Calculated properties

According to ωB97M-V/SMD//B3LYP-D4, the transition state for acid hydrolysis of the Sn-O bond of Sn(OH)F2-OSn(OH)3 (a SnO2 cluster model) by H3O⁺ in water (3 further explicit waters, etchant at 1 mol/L, hydrolysis; at this point: Sn-O breaks) has a Wiberg bond index of the Sn–O bond to the leaving group of 0.04, an IAO partial charge of the central Sn of 2.08 e and an intrinsic atomic orbital (IAO) charge of the departing oxygen of -0.88 e.

According to ωB97M-V/SMD//B3LYP-D4, the transition state of neutral hydrolysis of the Sn-O bond in Sn(OH)F2-OSn(OH)3 (SnO2 cluster) in aqueous solution (3 further explicit waters, in pure water, hydrolysis; at this point: Sn-O breaks) has a Wiberg bond index of the Sn–O bond to the leaving group of 0.05, an IAO partial charge of the central Sn of 2.03 e and an intrinsic atomic orbital (IAO) charge of the departing oxygen of -0.89 e.

According to ωB97M-V/SMD//B3LYP-D4, the second intermediate in the aqueous cleavage of the Sn-O bond of Sn(CH3)2(OH)-OSn(OH)2CH3 (a cluster model of a tin-oxo resist) by HF2⁻ (3 further explicit waters, etchant at 1 mol/L, a path on which the metal first binds the new group; at this point: with the bond whole and a new group other than water on the metal) has a Wiberg bond index of the Sn–O bond to the leaving group of 0.62, an IAO partial charge of the central Sn of 1.76 e and an intrinsic atomic orbital (IAO) charge of the departing oxygen of -1.01 e.

According to ωB97M-V/SMD//B3LYP-D4, the first transition state in the aqueous cleavage of the Sn-O bond of Sn(OH)3-OGa(OH)2(H2O) (a cluster model of an oxide of In, Ga, Zn or Sn, such as IGZO or ITO) by HF (3 further explicit waters, etchant at 1 mol/L, a path on which the metal first binds the new group; at this point: Sn-F forms and H transfer) has a Wiberg bond index of the Sn–O bond to the leaving group of 0.37, an IAO partial charge of the central Sn of 1.98 e, an intrinsic atomic orbital (IAO) charge of the departing oxygen of -0.83 e and a Sn-F WBO (bond being formed) of 0.04.

According to ωB97M-V/SMD//B3LYP-D4, the first transition state in the aqueous cleavage of the Sn-O bond of Sn(OH)3-OSn(OH)2CH3 (a cluster model of a tin-oxo resist) by H3PO4 (3 further explicit waters, etchant at 1 mol/L, a path on which the metal first binds the new group; at this point: Sn-O forms) has a Wiberg bond index of the Sn–O bond to the leaving group of 0.41.